CCSD(T)//ωB97X-D3(BJ) predicts that the gas-phase dissociative ionization e⁻ + VCpF → VF + Cp⁺ + 2 e⁻ (remark: not checked against measurements) has a 0 K thermochemical limit for the reaction of 13.25 eV.